DFT results

Within r2SCAN+rVV10, Fm-3m PbTe(100)/P4_2/mnm MgF2(100) is found to have a work of separation W_sep of 0.380 J/m², a shortest interatomic distance across the interface of 2.70 Å and an interface dipole potential step ΔV of -0.459 eV.
Within r2SCAN+rVV10, I41/amd Sn(110) on Pmmn CuTe(001), fit 2 is found to have a work of separation W_sep of 0.457 J/m², a shortest interatomic distance across the interface of 3.43 Å and a work function of the film minus that of the substrate of -0.161 eV.
Within r2SCAN+rVV10, the interface between Pd(111) and ZnTiO3(10−14) (remark: this method failed a lab check: a work of adhesion's change between two substrates) is found to have a work of separation W_sep of 1.30 J/m², a metal–substrate work of adhesion Wa (not exceeding 2σ_metal) of 1.30 J/m² and an angle of contact of 108 °.
Within r2SCAN+rVV10, Pnma MoO3(100)/F-43m AlP(110) is found to have a work of separation W_sep of 0.997 J/m², a shortest interatomic distance across the interface of 1.67 Å and an interface dipole potential step ΔV of 1.21 eV.
F-43m GaAs(110)/P4_2/mnm RuIn3(101) was studied in r2SCAN+rVV10, where its work of separation W_sep equals 1.37 J/m², its shortest interatomic distance across the interface equals 2.49 Å and its interface dipole potential step ΔV equals 0.421 eV.
Within r2SCAN+rVV10, R-3m Ca2AsI(10-11)/I-42d CuGaSe2(110) is found to have a work of separation W_sep of 0.492 J/m², a shortest interatomic distance across the interface of 2.44 Å and an interface dipole potential step ΔV of -0.714 eV.
Pm-3m LaZn(110)/Fd-3m ZrW2(110), fit 2 was studied in r2SCAN+rVV10, where its work of separation W_sep equals 3.41 J/m², its shortest interatomic distance across the interface equals 2.57 Å and its work function of the film minus that of the substrate equals -0.927 eV.
Within r2SCAN+rVV10, P6/mmm YB2(10-11)/I4/mcm Mo5Ge3(110), fit 3 is found to have a work of separation W_sep of 3.35 J/m², a shortest interatomic distance across the interface of 2.24 Å and a work function of the film minus that of the substrate of -1.33 eV.